Computed values

Compound	Symmetry	Case	Method	Result
tetragonal ErCr2Si2	#139	-	DFT-r2SCAN	mean ε2 over 800–2500 nm (interband only, no Drude term) 20
triclinic C16H13BrO4	#2	-	r2SCAN with spin–orbit coupling	valence-band spin splitting 0.00 meV; coefficient α of the SOC-induced valence-band spin splitting 0.00 eV Å; spin-splitting energy ΔE (CB) 0.00 meV; CB spin-splitting coefficient α 0.00 eV Å
hexagonal CaPd3Cu2	#191	-	DFT-r2SCAN	hyperbolic bandwidth 0.00 eV; mean ε2 over 800–2500 nm (interband only, no Drude term) 29
tetragonal LaMo2Ge2C	#123	-	DFT-r2SCAN	maximum ρλ over the transport axes 22.4 ×10⁻¹⁶ Ω m²
tetragonal Hf4GaAl	#124	-	DFT-r2SCAN	volume-normalised absorption cross-section of a small spherical particle in water over 400–700 nm 16 μm²/μm³; volume-normalised absorption cross-section of a small spherical particle in water over 700–1350 nm 7.4 μm²/μm³
Hf2FePt	P4/mmm	-	DFT-r2SCAN	electronic DOS at the Fermi energy 0.58 per eV per atom
monoclinic AgInSn	#8	-	DFT-r2SCAN	spectral reflectance R(λ) at 450 nm 75 %; spectral reflectance R(λ) at 550 nm 75 %; spectral reflectance R(λ) at 633 nm 75 %; spectral reflectance R(λ) at 650 nm 75 %
monoclinic GeNbTe6	#12	-	r2SCAN+rVV10	maximum ρλ over the transport axes 122 ×10⁻¹⁶ Ω m²
CuAsO4	C2/c	-	DFT-r2SCAN	effective mass of electrons 4.60 mₑ
Ra2NbF8	Cm	-	DFT-HSE06	theoretical smallest direct gap 2.35 eV
triclinic C28H26N4NiS4	#2	-	r2SCAN+rVV10	effective mass of electrons 20.00 mₑ
orthorhombic Ta2Mn21C6	#42	-	DFT-r2SCAN	formation energy per atom -0.01 eV atom⁻¹
monoclinic CsFe2PuCl8	#5	-	r2SCAN+U+rVV10	volume 30.3 Å³ per atom
Na6VI8	Fm-3m	-	r2SCAN+U+rVV10	effective mass of electrons 2.50 mₑ
monoclinic AmSbO4	#14	-	DFT-r2SCAN	energy above hull (E_hull) 0.0 meV per atom; cohesive energy Ec 5.05 eV atom⁻¹; mass density 8.99 g/cc; formation energy with SOC -2.361 eV atom⁻¹
orthorhombic Sc2MnFe2	#59	-	DFT-r2SCAN	avg. Bader vol. (Sc) 12.0 Å³; avg. Bader vol. (Mn) 18.8 Å³; avg. Bader vol. (Fe) 20.5 Å³
cubic Dy6Mn23	#225	-	DFT-r2SCAN	Dy site magnetic moment without 4f moments 0.13 μB
Zr2Ta3Ru	P63/mmc	-	DFT-r2SCAN	volume 19.3 Å³ per atom
cubic La2MgSn	#225	-	DFT-r2SCAN	L* 78; CIELAB a* 1; b* -5; chroma C* 5
rhombohedral CoCrO3	#148	-	DFT-HSE06	theoretical electronic band gap 3.84 eV
tetragonal CaNi2Si2	#139	-	DFT-r2SCAN	shear modulus of elasticity 62.7 GPa; elastic modulus (E) 159 GPa; negative ratio of transverse to axial strain 0.27; mass density 4.69 g/cc; modulus of hydrostatic compression 114 GPa; universal anisotropy index (5G_V/GR + KV/KR − 6) 0.24
orthorhombic Ba4InNbO8	#65	-	DFT-r2SCAN	average net Bader charge per Ba atom 1.55 e; average net Bader charge per In atom 1.92 e; average net Bader charge per Nb atom 2.82 e; average net Bader charge per O atom -1.37 e
monoclinic RbZnIBr2	#11	-	r2SCAN+rVV10	number of 4p electrons per bromine atom in filled states 5.7; normalized first moment of the occupied Br 4p projected density of states about the VBM -1.30 eV
orthorhombic Y3RhIr2Zn2In	#38	193Ir Mössbauer spectrum	DFT-r2SCAN	Ir isomer shift δ (vs. Ir metal) 1.88 mm/s
CaMnNiP2	I-4m2	-	DFT-r2SCAN	spectral reflectance R(λ) at 450 nm 39 %; spectral reflectance R(λ) at 550 nm 39 %; spectral reflectance R(λ) at 633 nm 41 %; spectral reflectance R(λ) at 650 nm 42 %
monoclinic Ca2Sn2As3	#12	119Sn Mössbauer spectrum	r2SCAN+rVV10	isomer shift at Sn nuclei (CaSnO3 or SnO2 standard) 2.23 mm/s; quadrupolar splitting for Sn 0.54 mm/s; zz component of the Sn electric-field-gradient tensor in its principal axis system -6.55 ×10²¹ V/m²; η of the EFG at Sn 0.04
RhVSe4	Pmn21	-	r2SCAN+rVV10	volume 20.4 Å³ per atom
Ag4Bi2O5	Pnna	-	DFT-r2SCAN	electron effective mass along [010] 0.78 mₑ; effective electron mass in the c direction 2.0 mₑ; conduction-band effective mass along a 2.2 mₑ
hexagonal Ta7Ru6B8	#175	-	DFT-r2SCAN	formation energy per atom -0.71 eV atom⁻¹
tetragonal BaSmCuO2(BO3)	#100	-	r2SCAN+U	zz component of the Ba electric-field-gradient tensor in its principal axis system 8.33 ×10²¹ V/m²; η of the EFG at Ba 0.00; size of the Ba NMR quadrupolar coupling CQ 47.5 MHz; highest NQR transition frequency for Ba 23.8 MHz; zz component of the Cu electric-field-gradient tensor in its principal axis system -9.33 ×10²¹ V/m²; η of the EFG at Cu 0.12
cubic Fe11Si5	#221	-	DFT-r2SCAN	number of 3d electrons per iron atom in filled states 7.0; centroid of the occupied Fe 3d PDOS (EF = 0) -2.27 eV; number of 3p electrons per silicon atom in filled states 3.0; centroid of the occupied Si 3p PDOS (EF = 0) -4.97 eV
CrV2O6	C2	-	r2SCAN+U	volume 12.9 Å³ per atom